Computed values

HISS run on monoclinic GaInO₄Zn (P2/m, No. 10), substitutional Co on the Ga site, cation-ordered structure, total magnetic moment 4 μB for q = 0 and 3 μB for q = -1 (remark: such values missed their lab check) finished: vertical transition energy for radiative electron capture, initial charge state 0 = 0.61 eV, optical ionization energy (vertical) for electron detrapping from charge -1 = 2.93 eV, vertical photoluminescence energy for hole capture at charge -1 = 1.11 eV, vertical optical ionization energy, hole to the valence band, initial charge state 0 = 3.44 eV
ωB97M-V//ωB97X-D3(BJ) run on reaction TiF₃(NH₃)(g) + e⁻ → TiF₂(NH₃)⁺(g) + F⁻(g) + e⁻ (remark: not checked against measurements) finished: thermodynamic threshold (T = 0 K) = 9.21 eV
optB88-vdW//rev-vdW-DF2 run on dissociation of adsorbed SiClOCH(CH₃)₂ into adsorbed SiOCH(CH₃)₂ and adsorbed Cl on the Si-terminated (021) surface of C49-TiSi₂ (indexed with a < c < b) (remark: the same calculation in rev-vdW-DF2 missed its lab check; the surface itself rearranges; the barrier may be too low, as DFT didn't follow the whole path) finished: forward activation barrier from the adsorbed reactant = 0.28 eV
HSE06-D3//r²SCAN+rVV10 run on Sn(NMe2)4 adsorbed on fluorinated monoclinic HfO2(001), with 7.6 bridging F per nm², not dissociated, surface concentration 0.95E14 cm-2 (remark: not checked against measurements; one of several forms of this termination; the surface is metastable, as it has a lower form) finished: adsorption energy, negative when adsorption is favourable = -2.97 eV